Q: What does r2SCAN give for NbRh2Al5 in Cm, no. 8?
A: The mean distance d_avg of the 14 nearest atoms from the Nb site is 2.908 Å.

Q: What does r2SCAN give for Nb2Mo5 in C2/m, no. 12?
A: The mean distance d_avg of the 14 nearest atoms from the Nb site is 2.951 Å.